1. Ca4SiBr4 (P-43m): PET-OMAD-S (machine-learned potential) shear modulus (Hill average) 5.05 GPa, Young's modulus (Hill average) 14.29 GPa, elastic constant C11 44.62 GPa, elastic constant C12 20.37 GPa, elastic constant C44 2.54 GPa
2. ordered Hf₀.₇₅Zr₀.₂₅N (Pm-3m, #221): SevenNet-0 (machine-learned potential) shear modulus (Hill average) 97.06 GPa, Young's modulus (Hill average) 260.6 GPa, highest zone-centre vibration of the computed cell 382.7 cm⁻¹, energy of mixing from HfN and ZrN in the Fm-3m structure -1.279 meV/atom, Poisson's ratio (Hill average) 0.342, longitudinal speed of sound in a polycrystal 5.815 km/s